DFT results

[MACE-MPA-0 (machine-learned potential)] LuScNb2O8 (space group Cm), cell parameters taken from LuAlNb2O8: minimum optical phonon frequency ω_min at the Γ point (imaginary modes negative) = 69.30 cm-1
[r2SCAN meta-GGA] BaRhZn2 (space group R-3m): DOS within ~0.2 eV of EF = 0.506 states/eV per atom, ħω_p (directional average) = 4.216 eV, in-plane Drude plasma frequency = 4.948 eV, intraband plasma frequency ωp (E ∥ c) = 2.090 eV, mean ρ0 × λ over crystal directions = 17.27 10⁻¹⁶ Ω m², ρλ figure of merit for basal-plane transport = 12.89 10⁻¹⁶ Ω m²
[GFN1-xTB (tight binding)] ordered InP0.8Sb0.2 (space group I-4), cell parameters taken from In5As4Sb: minimum optical phonon frequency ω_min at the Γ point (imaginary modes negative) = 49.83 cm-1
[r2SCAN+SOC] HfNb2TiN2 (space group Pm): DOS within ~0.2 eV of EF = 0.376 states/eV per atom